Calculated properties

KBeP3O9 [P212121, orthorhombic] was studied in DFT (r2SCAN), where its elastic constant (C11) equals 101 GPa, its elastic constant (C12) equals 7.6 GPa, its elastic constant (C13) equals 5.9 GPa, its elastic constant (C22) equals 59.9 GPa, its elastic constant (C23) equals 35.8 GPa and its elastic constant (C33) equals 65.1 GPa. Within DFT (r2SCAN), Ru2ZnSn [Fm-3m, cubic] is found to have an elastic constant (C11) of 286 GPa, an elastic constant (C12) of 162 GPa and an elastic constant (C44) of 112 GPa. YNbCo2Sb2 [Pmn21, orthorhombic] was studied in DFT (r2SCAN), where its elastic constant (C44) equals 55.2 GPa, its elastic constant (C55) equals 64.6 GPa and its elastic constant (C66) equals 97.5 GPa. Within r2SCAN+rVV10, C12H18Cl2N2O2 [P-1, triclinic] is found to have an elastic constant (C45) of 0.3 GPa, an elastic constant (C46) of -1.6 GPa and an elastic constant (C56) of -1.8 GPa.